With r²SCAN, we obtain for RbGe$_3$NbO$_9$ in P$\bar{6}$c2, #188 a net magnetic moment μ of 0.0 Bohr magnetons per atom.
With GGA-PBE, we obtain for MnCo$_4$Al$_3$ in Im$\bar{3}$m, #229 a net magnetic moment μ of 0.5 Bohr magnetons per atom.
Calculations on CsAcSiS4 in P212121 with HSEsol yield a volume of 29 Å^3/atom.
With GGA-PBE, we obtain for Rb2CuCl4 in Cmce a ΔE$_f$ of -1.4 eV per atom.
Calculations on (H3O)KBeF4 in P3 with r2SCAN+rVV10 yield a ρ$_{calc}$ of 2.15 g/cm3, an energy relative to competing phases of 37 meV atom⁻¹ and a cohesive energy (E$_{coh}$) of 4.17 eV per atom.
With PBE force theorem, Monte Carlo, we obtain for MnCoIrGe in F$\bar{4}$3m, #216 (transition: Curie) a Curie temperature T$_C$ from force-theorem exchange parameters of 951 K.
Calculations on Li$_7$Mo$_8$O$_{16}$ in Cm, #8 with r2SCAN+U yield a ΔE$_f$ of -2.0 eV per atom.
With PBEsol+DMFT at 600 K, paramagnetic, we obtain for γ-Fe2SiO4 in Fd-3m (double counting: following, kelvin: 600) a band gap of the paramagnetic state from DMFT of 3.3 eV, a largest screened local moment along one axis from paramagnetic DMFT of 3.9 μ_B and a highest DMFT-calculated instantaneous local moment along the quantization axis of 3.88 μ_B.
Calculations on BaLa$_2$Ni$_2$O$_6$ in I4/mmm, #139 with r2SCAN+U yield a ρ$_{calc}$ of 6.59 g/cm3 and an energy relative to competing phases of 42 meV atom⁻¹.
With r2SCAN+U fit to orders, mean field, we obtain for La$_2$ZnNiO$_5$ in Ima2, #46 (transition: Néel) a molecular-field Néel point (fit to ordered spin states) of 414 K.
Calculations on MgPuO2(OH)4·2H2O in P-1 with HSE yield a net magnetic moment μ of 0.1 Bohr magnetons per atom.
Calculations on Hf$_3$Zr$_2$MnSb$_3$ in P6$_3$/mcm, #193 with r2SCAN+rVV10 yield a ρ$_{calc}$ of 10.33 g/cm3, a cohesive energy (E$_{coh}$) of 5.41 eV per atom and a DOS at E$_F$ of 0.749 per eV per atom.
Calculations on CaMnIrO$_6$ in P312, #149 with r2SCAN+U yield a maximum on-site magnetic moment of 2.58 μ_B, a saturation magnetic polarisation J$_s$ of 0.00 T and a ferromagnetic stabilization energy relative to the lowest competing magnetic order of -94 meV per magnetic atom.
Calculations on Mn2Cu3Al in P63/mmc (double counting: fixed, kelvin: 600) with PBEsol+DMFT at 600 K with a fixed double counting, paramagnetic yield a band gap of the paramagnetic state from DMFT of 0.0 eV, a largest screened local moment along one axis from paramagnetic DMFT of 3.6 μ_B and a highest DMFT-calculated instantaneous local moment along the quantization axis of 3.75 μ_B.
With r²SCAN, we obtain for Rb$_2$Ni$_3$Te$_4$ in Fmmm, #69 a ΔE$_f$ of -0.5 eV per atom.
With r²SCAN, we obtain for Ir$_6$Ga$_2$B in Fm$\bar{3}$m, #225 a ΔE$_f$ of -0.2 eV per atom.